First-principles data

MgAgCl3 (space group R-3), +4.5% biaxial strain in the (0001) plane, other dimensions held by PBEsol => elastic strain energy 9.108 meV atom⁻¹, half-trace of the in-plane stress tensor (compression negative) 2.884 GPa
AlBiO3 (space group C2/m), +2% biaxial strain in the (001) plane by PBEsol => calculated lowest direct band-gap energy E_dir 2.967 eV
Co4Ni2Al5In (space group I4/mmm) by AM05 (remark: doubtful: it includes the strain energy of another functional's geometry) => ΔE_mix vs. P4/mmm Co2NiAl3 and P4/mmm Co2NiIn3 40.04 meV atom⁻¹
V6WO12 (space group R-3) by MGGAC => magnetic moment per atom 0.63 μB per atom
rutile niobium dioxide, on the lattice of MoO2 by LDA+U => calculated band gap 0.00 eV; vs observed: unstrained NbO2 (I41/a): band gap = 0.88 eV
Sr2NbO4 (space group I4/mmm), +2% uniaxial strain along [110] by PBEsol+DMFT => largest paramagnetic-state d-shell local moment at long times 0.370 μ_B, largest instantaneous d-shell magnetic moment 1.492 μ_B, QP mass enhancement 1.400
Ti2TaWN4 (space group I4/mmm) by MACE-MPA-0 (machine-learned potential) (remark: without LO-TO splitting) => maximum zone-center phonon frequency (no LO-TO splitting) 573 cm^-1
antimony(III) telluride (space group P2_1/m) by HSE06 => avg. 1NN shell distance (Te site) 3.064 Å
PtCu5 (space group P-62m) by EAM (force field) => bulk modulus K 144 GPa
NbMo6 (space group R-3m) by LDA => calculated band gap 0.00 eV
Fr2WOCl5 (space group I4mm), at 4 GPa by PET-MAD-S 1.6 (machine-learned potential) (remark: without LO-TO splitting) => maximum zone-center phonon frequency (no LO-TO splitting) 953 cm^-1
ZrNb5 (space group Cmmm) by vdW-DF3-opt2 => D(E) averaged from about 0.2 eV below to about 0.2 eV above E_F 1.608 states/eV per atom
wurtzite SiGe, -1.2% biaxial strain in the (0001) plane by HSE06 => calculated lowest direct band-gap energy E_dir 1.374 eV
Al5PSb4 (space group Imm2) by PET-MAD-S 1.6 (machine-learned potential) => bulk modulus K 55 GPa
FrBe2BO3F2 (space group R32) by r2SCAN => minimum optical phonon frequency ω_min at the Γ point (imaginary modes negative) 62.89 cm^-1, mean electronic dielectric constant ε_∞ 2.309, mean long-wavelength refractive index 1.520, refractive index difference n_e − n_o -0.056
Ti4Mo4C3N (space group I4mm) by HISS => D(E) averaged from about 0.4 eV below to about 0.4 eV above E_F 0.225 states/eV per atom